Computed values

Q: What does DFT (r2SCAN) give for K6LiAl3Ge2O12 in P1, #1?
A: The bulk modulus is 64 GPa.

Task: estimate the hybrid DFT (HSE06) result for Sr11O10S in R-3m, #166.
Answer: calculated band gap 3.0 eV

Q: What does DFT (r2SCAN) give for VIr4Zn3 in Pmmn, #59?
A: The bulk modulus is 249 GPa.

Task: estimate the r2SCAN+rVV10 result for ordered Ga0.25Al0.75GeAsO6 in Cmm2, #35.
Answer: volume 9 Å³ per atom

Q: What does DFT (r2SCAN) give for Ti4NiHg4 in I4/mmm?
A: The density is 10.33 g/cm³, the energy above competing phases is 96 meV/atom, the cohesive energy is 2.88 eV/atom and the states at Fermi level is 0.70 per eV per atom.

Q: What does DFT (r2SCAN) give for CeMn26Co27 in Pm-3m, #221?
A: The largest atomic moment is 3.18 μB, the magnetisation is 2.04 T, the size of the spin polarisation at Fermi level is 100 % and the lead of parallel spins over the best other order is 12 meV per magnetic atom.

Q: What does DFT (r2SCAN) give for a (110)-oriented ordered Zr2W1.5Mo1.5Re surface in C2/m, #12?
A: The surface energy is 3.0 J/m².

Task: estimate the DFT (r2SCAN) result for NiGa2 in I4/mmm, #139.
Answer: shear modulus 71 GPa and Young's modulus 179 GPa

Task: estimate the DFT (r2SCAN) result for ReCoP in Pnma, #62.
Answer: volume 12 Å³ per atom

Q: What does DFT (r2SCAN) give for Ba2FeWO6 in Fm-3m, #225?
A: The formation energy is -2.7 eV per atom.

Q: What does RPBE give for Cu3AsTe4 in I-42m, #121?
A: The adsorption energy of O by RPBE is 1.47 eV.

Task: estimate the hybrid DFT (HSE06) result for Mg6Zn14UTe3O32 in C2, #5.
Answer: calculated band gap with spin-orbit coupling 3.49 eV, density 5.75 g/cm³ and energy above competing phases 33 meV/atom

Q: What does DFT (r2SCAN) give for the H_i defect in La7Ni16 in I-42m, #121?
A: The binding energy of one added H atom is 0.42 eV, the volume that one added H atom takes up is 3.9 Å³ and the change of the cell's net moment with one H atom added is 0.00 μB.

Q: What does r2SCAN+U+rVV10 give for CuPd(HCO3)(NO3)3 in P2_1, #4?
A: The density is 2.98 g/cm³ and the energy above competing phases is 40 meV/atom.

Q: What does DFT (r2SCAN) give for the (105) surface of MnPd5Cd4 in P4/mmm (remark: on (105), next to Pd)?
A: The barrier to splitting adsorbed H2S in r2SCAN is 0.43 eV, the barrier to splitting gaseous H2S in r2SCAN is 0.01 eV and the transition-state energy for splitting H2S in r2SCAN is 0.01 eV.

Task: estimate the DD-RSH-CAM with spin-orbit coupling result for LiSr2Mg2AlN4 in P2_1/m, #11.
Answer: calculated band gap 3.9 eV